DFT results

## electron-induced heterolytic cleavage SiF₃(OCH₂CF₃) → SiF₂(OCH₂CF₃)⁺ + F⁻ with isomerization of the cation in the gas phase
B2GP-PLYP-D3(BJ)//ωB97X-D3(BJ) results
remark: not checked against measurements
thermochemical threshold energy at 0 K: 10.10 eV

## amorphous solid Co₈₀Si₂₀, melt-quenched, begun with parallel moments
GGA-PBEsol results
remark: a learned potential made the glass
mean size of an atom's magnetic moment: 0.94 μB
largest size of an atom's magnetic moment: 1.76 μB

## oxygen vacancy (V_O) in amorphous indium gallium zinc oxide with In:Ga:Zn = 2:1:3, electron chemical potential at the CBM, ½O₂ as the reservoir
HSE results
remark: a learned potential made the glass; not checked against measurements
standard deviation over samples of the formation energy at the most stable site (charge +2): 0.38 eV
standard deviation over samples of the formation energy at the most stable site (charge 0): 0.15 eV

## a-In–Ga–Zn–O with cation ratio In:Ga:Zn = 4:2:3, O atom (bonded to 1 In, 1 Ga and 2 Zn; 2.91 Å from the defect) at an O vacancy (charge 0; the missing O was bonded to 1 In, 1 Ga and 1 Zn; nearest metals Ga at 1.6 Å, Zn at 1.7 Å, In at 2.3 Å, In at 3.0 Å and Zn at 3.1 Å)
r²SCAN results
remark: not checked against measurements; a learned potential made the glass; with the core hole its sign may differ
initial-state O 1s binding-energy shift (relative to its element's mean in the defect-free film): -0.02 eV
initial-state O 1s binding-energy shift (relative to the same atom without the defect): -0.18 eV

## ferroelectric orthorhombic ZrO₂, Zr-site Hf
HSE results
remark: spin-orbit coupling matters here, and is left out; less sure for a partly filled d or f shell; the carriers may be the host's own; a charge may not be stable; the host's gap may be too narrow
transition level above valence band (+2/0): 0.74 eV
transition level below conduction band (+2/0): 4.79 eV

## N dangling bond (backed by three Ga) with O in place of the N near the interface of SiO2 on the polar faces of GaN, 1.0 Å inside GaN from interface 2, SiO₂/GaN on the (000-1) N face
HISS results
remark: one site in one model; shallow levels aren't counted
stable charge across the gap of GaN: 0.00 e

## wurtzite ZnO (space group P63mc), Na on Zn's site next to S on O's site, charge +3, atom: O with 1 S at 1.63 Å, 2 Zn at 2.13 to 2.15 Å and 1 Na at 2.29 Å, 1.5 Å from the defect
r2SCAN ΔSCF results
remark: such values missed their lab check
core-level O 1s binding-energy shift (relative to the perfect crystal): 2.70 eV
initial-state part of the O 1s shift (relative to the perfect crystal): 2.54 eV
final-state (screening) part of the O 1s shift (relative to the perfect crystal): 0.16 eV

## gas-phase EI fragmentation pathway TeH(CF₃) + e⁻ → Te(CF₃) + H⁺ + 2e⁻
PBE0-D3(BJ)//ωB97X-D3(BJ) results
remark: not checked against measurements
thermochemical threshold energy at 0 K: 16.32 eV